## single Ru adatom on Mo(110) with Ag in a quarter of its top layer
r2SCAN+rVV10 results
remark: this method missed its lab check on metal adatoms; the added element's arrangement is assumed; one such structure, met by chance
E_ads (free-atom reference) after it has entered or rearranged the surface: -7.230 eV